{"compound": "monoclinic ZrO2", "space_group": "P21/c", "system": "Nb on Zr's site next to Si on Zr's site, charge -1, spin 1, about C1 symmetry, nucleus: O with 2 Zr at 2.04 to 2.12 Å and 1 Nb at 2.18 Å, 2.18 Å from the atom with the most spin", "method": "hybrid DFT (HSE06)", "¹⁷O A_iso [MHz]": 1.05, "¹⁷O dipolar hyperfine coupling T (A∥ = a_iso + 2T) [MHz]": 1.77, "quadrupolar coupling constant χ of oxygen-17 [MHz]": 1.21, "asymmetry parameter η": 0.89, "integrated spin magnetization in the atom's Voronoi volume [electrons]": 0.050, "PAW-sphere p spin population of the atom [electrons]": 0.008}
{"compound": "bare monoclinic-phase HfO2 (001) substrate", "system": "surface Hf atom (bonded to 5 O, and to Cl of the adsorbate; 0.9 Å below the adsorbate-free surface's top heavy atom; Hf-O 1.97 to 2.45 Å, Hf-adsorbate Cl 2.76 Å; one of 2 alike) beside reacted Si2Cl6 (split into Cl4Si2 (on O) and 2 × Cl (on Hf)), adsorbed at an areal density of 0.95/nm²", "method": "HSE06 ΔSCF on r2SCAN+rVV10 geometries", "remark": "its lab check passed, but had no case like this; the surface is metastable, as it has a lower form; its calibration, in a metal, may not carry over; other products may be lower; less sure for a transition metal in a compound", "Hf 4f7/2 binding energy (referenced to the vacuum level of the adsorbate-free surface, calibrated to one measured line) [eV]": 21.80}
{"compound": "GaN(10-10) (clean surface)", "system": "C atom (bonded to 3 H and C) of intact adsorbed Pt(MeCp)Me3, adsorbed at an areal density of 1.01/nm²", "method": "PBEsol ΔSCF on r2SCAN+rVV10 geometries", "remark": "not checked against measurements; partly dissociated, with a bond stretched by over 18%; at best metastable, as a reacted form is lower", "core-level C 1s binding-energy shift (relative to C bonded to 3 H and C in gaseous Pt(MeCp)Me3) [eV]": -0.77}
{"compound": "reactant complex (RC) for the insertion reaction Al(CH3)2Cl + SiHCl → Al(SiHClCH3)(CH3)Cl in the gas phase", "system": "spin-zero state", "method": "PW6B95-D3(BJ)//ωB97X-D3(BJ)", "remark": "not checked against measurements", "enthalpy relative to the separated reactants at 298 K [kJ mol⁻¹]": -111.4}
{"compound": "F⁻-induced Si–N bond scission in SiF3-NH2 (a cluster representing silicon nitride) in water", "system": "3 added explicit waters, c(etchant) = 1 mol/L, along the associative path", "method": "ωB97M-V/SMD//B3LYP-D4", "remark": "this method missed its lab check; ωB97M-V's Si-N barriers are far below those from measured etch rates", "gas-phase electronic energy component of the Gibbs free energy of activation at 25 °C [kJ mol⁻¹]": 34.1, "implicit solvation contribution to the free energy barrier at 25 °C [kJ mol⁻¹]": -2.4, "ZPE contribution to ΔG‡ at 25 °C [kJ mol⁻¹]": 0.4, "thermal contribution to the activation enthalpy (excluding zero-point energy) at 25 °C [kJ mol⁻¹]": -3.0, "entropic component of the activation free energy (−TΔS, 25 °C) [kJ mol⁻¹]": 9.0}
{"compound": "Ga vacancy near the interface of SiO2 on the polar faces of Al0.25Ga0.75N", "system": "at 5.8 Å into Al0.25Ga0.75N off interface 1, the Al0.25Ga0.75N (0001) metal-polar face bordering SiO2, with bonds to 4 N", "method": "TASK", "remark": "one site in one model; the defect moves or rebonds away from this site; not converged with the cell's size; an unsure charge correction; the same calculation in HSE06 missed its lab check", "defect transition level (+3/+2) above E_V of Al0.25Ga0.75N [eV]": 0.94}
{"compound": "Ge(100)-(2×1), with one SH and one H on each dimer, and every SH on the same side of the row", "system": "etch step (*Ge)2(*GeH)Ge(SH) + HF(g) + H2O(g) → (*Ge)2GeF(SH) + *GeH2 + H2O(g) (HF breaking the Ge-Ge dimer bond, with H2O as the proton's relay), at a site where one Ge atom starts bonded to S at 2.26, Ge at 2.45, Ge at 2.46, Ge at 2.50 Å, 1.28 nm² cell", "method": "HSE06-D3(BJ)//r2SCAN+rVV10", "remark": "r2SCAN+rVV10 missed its lab check on barriers", "energy barrier from the adsorbed state [eV]": 1.66, "saddle-point energy relative to the separated reactants [eV]": 0.61, "reverse activation energy from the adsorbed products [eV]": 1.12}
{"compound": "AlN (aluminum nitride)", "system": "Ca–H defect pair (Ca_{Al}–H_{i}), charge +1, spin 1/2, about C1 symmetry, nucleus: Al with 4 N at 1.86 to 1.90 Å, 1.9 Å from the atom with the most spin", "method": "DD-PBE0 on HSE06 geometries", "e²qQ/h of ²⁷Al [MHz]": 6.52, "integrated spin magnetization in the atom's Voronoi volume [electrons]": -0.004}
{"compound": "an extra Zn atom in amorphous W2C", "system": "relaxed from the largest voids, mean over sites", "method": "RPBE on r2SCAN geometries", "remark": "the same calculation in r2SCAN missed its lab check; a learned potential made the glass; the glass settled further at some sites; some hops don't start from their lowest state; single hops understate the barrier to diffusion", "lowest hopping barrier (single jump) [eV]": 2.11, "saddle-point solution energy of the lowest-barrier hop vs. bulk Zn [eV]": 3.39}
{"compound": "heterostructure of SiO2 on 4H-SiC with (1-100) substrate orientation", "system": "O atom (bonded to 2 Si at 1.64 to 1.75 Å with an angle of 106°; 3.0 Å from the defect's centre; 2.1 Å into the amorphous SiO2 from the interface) at interstitial H (charge -1; 1.2 Å into the amorphous SiO2 from the interface) in a stack", "method": "r2SCAN ΔSCF on HSE06 geometries", "remark": "atoms' shifts narrowly missed their lab check; one small model of the interface; its carriers may lie in a trap of the stack's own; atoms move off their sites; the H stays a proton, with its electrons on the stack's own atoms", "change in the same atom's O 1s binding energy on introducing the defect [eV]": -1.85}
{"compound": "Si0.5Ge0.5(100)-(2×1), with one H on each dimer atom, then modified (added O: 3.3 per nm²)", "system": "recoil ejection of SiO from the surface, kick along the outward normal to the group SiO as a whole with ligands that it shared with its neighbours, which has 3 Si-Ge and 1 O-Si bonds to the surface and whose Si lies 3.54 Å below the highest atom, 1.22 nm² cell at 0 K", "method": "RPBE on r2SCAN geometries", "remark": "not checked against measurements", "frozen-fragment dissociation energy for loss of neutral SiO [eV]": 6.24}
{"compound": "Si–O cleavage by H3PO4 at SiF2-O in the SiF2O(SiH2O) ring (strained-SiO2 cluster model, aqueous)", "system": "3 added explicit waters, c(etchant) = 1 mol/L, along the associative path", "method": "ωB97M-V/SMD//B3LYP-D4", "remark": "this method missed its lab check", "Gibbs free energy barrier at 25 °C (largest rise from the reactants or any preceding minimum) [kJ mol⁻¹]": 42.2, "log10 of the reaction rate per bond in 1/s from the Eyring equation at 25 °C with 1 M etchant": 5.4}
{"compound": "N on O's site near the interface of amorphous Al2O3 on amorphous In3GaZn2O8", "system": "2.4 Å into the amorphous In3GaZn2O8 from interface 1, at a site bonded to 2 Ga + 1 Zn", "method": "hybrid DFT (HSE06)", "remark": "one site in one model; includes a wider rearrangement of the stack; not converged with the cell's size; this method missed its lab check", "U_eff = E(q+1) + E(q−1) − 2E(q) at q = +3 [eV]": -0.23, "U_eff = E(q+1) + E(q−1) − 2E(q) at q = +2 [eV]": 0.35, "U_eff = E(q+1) + E(q−1) − 2E(q) at q = +1 [eV]": -0.57, "U_eff = E(q+1) + E(q−1) − 2E(q) at q = 0 [eV]": 0.61}
{"compound": "clean Ru(10-10)", "system": "ordered monolayer of the thiol C12H26S (R-SH → RS* + ½ H2, R = dodecyl), areal density 3.49 nm⁻², 2-molecule supercell", "method": "BEEF-vdW on rev-vdW-DF2 geometries", "remark": "not checked against measurements", "reaction energy per molecule relative to the uncoated surface and gas-phase molecules (negative = favorable) [eV]": -2.67, "bare-surface work function Φ_0 [eV]": 4.95}
{"compound": "amorphous In-Ga-O with In:Ga = 1:5", "system": "O atom (bonded to 1 In and 2 Ga; 2.70 Å from the defect) at an O vacancy holding one H (charge +1; as H on metal; the missing O was bonded to 1 In and 2 Ga; nearest metals Ga at 1.7 Å, Ga at 1.8 Å, In at 2.6 Å, Ga at 3.3 Å and In at 3.7 Å)", "method": "DFT (r2SCAN)", "remark": "such values missed their lab check; a learned potential made the glass", "C_Q(¹⁷O) [MHz]": 4.18, "electric field gradient asymmetry parameter": 0.38}
{"compound": "Ni", "space_group": "Fm-3m", "system": "interstitial I, ferromagnetic, another low site, I takes a site of Ni and pushes that atom out, I next to 12 Ni, host Ni displaced off the lattice sites, 0.36 Å from the nearest ideal Ni site", "method": "RPBE", "remark": "not checked against measurements; the lowest interstitial has a host atom off its site, which may take a high barrier to reach; the small cell strains the interstitial, raising its energy", "energy relative to the lowest-energy RPBE site, with I beside 12 Ni neighbors and host Ni displaced from lattice sites, ZPE excluded [eV]": 0.11}
{"compound": "gaseous VCl3(SH)", "system": "name: trichloro(sulfanyl)vanadium", "method": "G0W0@ωB97X-D3(BJ)//ωB97X-D3(BJ)", "remark": "not checked against measurements", "binding energy of the occupied level numbered 19 from the HOMO, degenerate sets counted once [eV]": 25.3}
{"compound": "V_N near the interfaces of Si3N4 on polar-terminated GaN", "system": "1.8 Å from the N-face GaN (000-1) interface (interface 2) into the amorphous Si3N4, bonded to 3 Si", "method": "HISS", "remark": "one site in one model; the same calculation in HSE06 missed its lab check", "defect transition level (+3/+2) above E_V of GaN [eV]": 1.32, "defect transition level (+2/+1) above E_V of GaN [eV]": 2.12, "defect transition level (+1/-1) above E_V of GaN [eV]": 2.63}
{"compound": "monolayer of MgBr2 stacked on an identically oriented SnSe2 monolayer in the AbC AbC arrangement", "system": "stacking notation starts at the bottom, capitals mark anions, common in-plane lattice imposed on the layers", "method": "rev-vdW-DF2", "remark": "not checked against measurements", "potential step (top vacuum minus bottom vacuum) [mV]": 155.0, "interlayer shear mode frequency in the rigid-layer approximation [1/cm]": 14.6, "interlayer breathing frequency ω_LB in the rigid-layer model [1/cm]": 28.6}
{"compound": "H loss from SiH3CH3* to give SiH2CH3* and H* on the Si-terminated (10-12) facet of TaSi2 already carrying 7.9 Br adatoms per nm²", "system": "periodic surface cell of 1.53 square nanometres", "method": "harmonic transition-state theory on r2SCAN+rVV10//rev-vdW-DF2", "remark": "the same calculation in rev-vdW-DF2 missed its lab check on clean surfaces' barriers; the surface itself rearranges; the layer rearranges into a higher form than its reference, and a lower one may exist; the layer has a lower arrangement that the search missed; may include a further rebuilding of the surface; only an estimate, as no saddle converged", "log₁₀(k_−1/s⁻¹), reverse step, per site with θ = 1 for each reacting adsorbate, T = 300 °C": 4.8}
{"compound": "amorphous SiO2 with 4.1 OH per nm²", "system": "reaction (O)2Zr(C5H5)(NMe2)* + H2O → (O)2Zr(C5H5)(OH)* + HNMe2 (co-reactant's ligand exchange; following O-H* + ZrCp(NMe2)3 → O-Zr(C5H5)(NMe2)2* + HNMe2 and then O-H* + O-Zr(C5H5)(NMe2)2* → (O)2Zr(C5H5)(NMe2)* + HNMe2; the grafted Zr is bonded to two O of the surface), 1.45 nm² cell", "method": "transition-state theory on HSE06-D3(BJ)//r2SCAN+rVV10", "remark": "r2SCAN+rVV10 missed its lab check on barriers; a higher saddle may lie on the way; one patch of a glass that a learned potential made; the reference surface relaxed to a lower form", "log10 of the number of barrier crossings per second per free site from the gas at 1 Torr and 100 °C": 2.0, "log10 of the number of barrier crossings per second per free site from the gas at 1 Torr and 200 °C": 2.0, "log10 of the number of barrier crossings per second per free site from the gas at 1 Torr and 300 °C": 2.0, "log10 of the number of barrier crossings per second per free site from the gas at 1 Torr and 400 °C": 2.0, "log10 surface reaction rate constant (s⁻¹, from the adsorbed state, 100 °C)": 3.2, "log10 surface reaction rate constant (s⁻¹, from the adsorbed state, 200 °C)": 4.8}
{"compound": "orthorhombic Hf0.5Zr0.5O2 thin film between (111)-oriented TiN electrodes, with 5.6 additional oxygen atoms per square nanometer", "system": "Zr atom (bonded to 5 O at 2.01 to 2.19 Å; 2.1 Å from the defect's centre; 3.0 Å into the orthorhombic Hf0.5Zr0.5O2 from the electrode's outer plane that the polarization points away from) at an O vacancy (4.0 Å into the orthorhombic Hf0.5Zr0.5O2 from the electrode's outer plane that the polarization points away from) in a stack", "method": "DFT (r2SCAN)", "remark": "one small model of the interface; the oxide has a head-to-head domain wall", "ground-state Bader charge of Zr [e]": 1.90, "increase in electron population on the core-hole atom from states within about 1 eV of the Fermi energy": 0.69}
{"compound": "GaAs (gallium arsenide)", "system": "N–vacancy defect pair (N_{As}–Va_{As}), overall spin moment 0 μB when the defect charge is +1, 1 μB when it is 0", "method": "hybrid DFT (HSE06)", "remark": "one charge is never the lowest (negative U); such energies were too low in their lab check", "Franck-Condon photoionization energy for electron release from charge 0 [eV]": 1.04, "E_em^vert (h⁺ capture, initial q = 0) [eV]": 0.31, "vertical optical transition energy for hole ionization at q = +1 [eV]": 1.32}
{"compound": "amorphous In-Ga oxide (In:Ga = 1:1)", "system": "In atom (bonded to 5 O and 1 H; to 6 O without the defect; 2.22 Å from the defect) at an O vacancy holding two H (charge +2; as one H on metal and a hydroxyl; the missing O was bonded to 2 In and 1 Ga; nearest metals Ga at 1.8 Å, In at 2.3 Å, In at 2.9 Å, In at 3.7 Å and Ga at 3.7 Å)", "method": "DFT (r2SCAN)", "remark": "not checked against measurements; a learned potential made the glass; without the cell's charged background, about 0.2 eV higher per unit of positive charge; with the core hole its sign may differ", "initial-state In 1s binding energy relative to the average for indium in the defect-free film [eV]": 0.71, "ΔE_B(In 1s, initial state) with respect to the same site in the defect-free cell [eV]": 0.56}